Calculated properties

1. clean (0001) facet of Ru, bis(ethylcyclopentadienyl)ruthenium adsorbed on a full inhibitor layer of diethyl disulfide (bound by Et2S2 → 2 C2H5S*; 2.5 per nm²), less one molecule per cell,, 1.57 nm² of surface per supercell: r²SCAN+rVV10 d(C_ads–Ru_surf), shortest 2.63 Å, height of the precursor's Ru relative to the undisturbed layer's topmost non-H atom 0.6 Å, Q_Bader(adsorbate) -0.06 e